Compound; Symmetry; System; Method; m_e* [m₀]
tetragonal GaAlPAs; P-4m2, #115; superlattice with a 2 + 2 repeat; DFT (PBEsol); 0.30
trigonal ordered Ga0.5Al0.5P; P3m1, #156; -; DFT (PBE); 0.29